Calculated properties

Within HSE06 hybrid DFT, a Mo3GeSi5(110) slab (space group Imm2, orthorhombic) (12.2-Å-thick slab) is found to have a calculated energy gap of 0.00 eV.
Within MS-PBEl, Zr3RhCu2Al3 (space group P-62m, hexagonal) is found to have a density of electronic states g(E) within roughly 0.4 eV on either side of the Fermi level of 0.737 states/eV per atom.
Within r2SCAN meta-GGA, Hf4GaC2Te (space group Amm2) is found to have an atomic volume of 16.8 A^3/atom.
TiMnGaC (space group P6_3mc, hexagonal) was studied in DFT (PBEsol), where its atomic volume equals 11.8 A^3/atom.